Calculated properties

## La2Ru6InSi3 (Pmm2), uniaxial strain ∥ [001]: +3%
RPBE results
density of electronic states g(E) within roughly 0.4 eV on either side of the Fermi level: 0.801 states/eV per atom